GGA-PBEsol predicts that TiMo3 (P4/nmm) has a calculated VBM–CBM gap of 0.00 eV. evGW@r²SCAN gives RuTeSe (Pmn21) a calculated VBM–CBM gap of 1.01 eV. Experimentally, unstrained TiS2 (CdI2 type, P-3m1) has a band gap of 0.3 eV (single crystal). HSE06+D3(BJ) gives 1T-TiS2 (P-3m1) (+2.4% shear strain between [1-100] and [11-20]) (remark: doubtful) a calculated VBM–CBM gap of 0.28 eV. HSE gives tetragonal Ag$_2$ZnPbS$_4$ (I$\bar{4}$, tetragonal) a calculated VBM–CBM gap of 0.81 eV. GGA-PBEsol gives rhombohedral In$_3$Al$_2$P$_2$As$_3$ (R3m, rhombohedral) (biaxial ε$_∥$ = +1%, (0001) plane) a calculated VBM–CBM gap of 0.41 eV. HSE gives Cd2HgZnTe4 (P3m1) a calculated VBM–CBM gap of 0.98 eV. LDA (VWN) gives monoclinic VP$_4$ (C2/c, monoclinic) (biaxial ε$_∥$ = -2.4%, (100) plane) a calculated VBM–CBM gap of 0.00 eV. OFR2 predicts that L12 VRh$_3$ (under uniaxial strain of +0.75% in the [111] direction) has a calculated VBM–CBM gap of 0.00 eV. Experimentally, AgGaSe2 (chalcopyrite, I-42d) has a band gap of 1.8 eV (298 K, direct). HSE gives AgGaSe2 (P3m1) a calculated VBM–CBM gap of 0.00 eV. r²SCAN predicts that Ca2PdNiZn (Imm2) (at 20 GPa) has a calculated VBM–CBM gap of 0.00 eV. HSE gives cubic CsVP$_2$ (Fd$\bar{3}$m, cubic) a calculated VBM–CBM gap of 0.00 eV. GW (G₀W₀@HSE06) predicts that orthorhombic CsRbLi$_4$BiSb (Pmm2, orthorhombic) (under 4 GPa) has a calculated VBM–CBM gap of 1.94 eV. r²SCAN predicts that cubic TiHf$_2$V (F$\bar{4}$3m, cubic) (remark: doubtful) has a calculated VBM–CBM gap of 0.00 eV. rVV10 gives orthorhombic BiNO$_2$F$_6$ (Cmmm, orthorhombic) (under 6 GPa) (remark: doubtful: it relaxed to a cell whose proportions differ from the given one's by over 8%) a calculated VBM–CBM gap of 2.38 eV. HSE12+SOC gives trigonal In$_3$AlAs$_2$Sb$_2$ (P3m1, trigonal) (remark: doubtful: so small a gap may close between the k-points) a calculated VBM–CBM gap of 0.04 eV. DFT-LDA predicts that tetragonal HfTiGe$_2$O$_8$ (I$\bar{4}$, tetragonal) (under 8 GPa) has a calculated VBM–CBM gap of 2.75 eV. PBE0 gives cubic SrCaAuSb (F$\bar{4}$3m, cubic) a calculated VBM–CBM gap of 1.22 eV. HSE gives rhombohedral Ga$_5$In$_2$As$_4$Sb$_3$ (R3m, rhombohedral) a calculated VBM–CBM gap of 0.00 eV. When S (native sulfur, Fddd) at ambient pressure is measured, the band gap is 2.6 eV (approximate). HSE06+D3 gives cyclohexasulfur (S) (under 0.5 GPa) a calculated VBM–CBM gap of 3.31 eV. HSE06+D3 predicts that monoclinic PoSe$_2$ (C2/m, monoclinic) (remark: doubtful: the cell's symmetry or starting geometry may have kept it from a lower structure) has a calculated VBM–CBM gap of 1.19 eV. OFR2 predicts that tetragonal MoCu$_3$Zn$_2$ (P4/mmm, tetragonal) has a calculated VBM–CBM gap of 0.00 eV. DSH predicts that tetragonal MgY$_2$SiO$_6$ (I4/m, tetragonal) (in the unit cell of MgLa$_2$SiO$_6$) has a calculated VBM–CBM gap of 6.43 eV. LDA (VWN) predicts that orthorhombic VRuIrPt (Pmmm, orthorhombic) (in the unit cell of VFeIrPt) has a calculated VBM–CBM gap of 0.00 eV. DD-r²SCANH+SOC predicts that orthorhombic ordered Ge$_{0.5}$Si$_{0.5}$O$_2$ (Cmmm, orthorhombic) has a calculated VBM–CBM gap of 6.88 eV. r²SCAN gives tetragonal Al$_4$PAs$_2$Sb (P$\bar{4}$2m, tetragonal) (+2.4% strain along [110], no Poisson relaxation) a calculated VBM–CBM gap of 0.93 eV. HISS gives monoclinic In$_3$GaSe$_3$S (Cm, monoclinic) (under uniaxial strain of +1.5% in the [001] direction) a calculated VBM–CBM gap of 1.59 eV. HSE12s predicts that HP3-SiS$_2$ (under uniaxial strain of +1.5% in the [110] direction) has a calculated VBM–CBM gap of 4.34 eV. DD-r²SCANH gives tetragonal ordered Mg$_{0.4}$Cd$_{0.6}$Se (I$\bar{4}$m2, tetragonal) a calculated VBM–CBM gap of 2.80 eV. GGA-PBEsol gives Ru5TiSi4 (P4/mmm) a calculated VBM–CBM gap of 0.00 eV. HISS predicts that trigonal Gd$_3$As$_2$Bi (P$\bar{3}$m1, trigonal) has a calculated VBM–CBM gap of 0.00 eV. r²SCAN+rVV10 gives tetragonal SnBiO$_2$I (I4mm, tetragonal) a calculated VBM–CBM gap of 1.78 eV. GW (G₀W₀@r²SCAN) gives tetragonal Na$_2$K$_2$SSe (P4mm, tetragonal) a calculated VBM–CBM gap of 3.22 eV.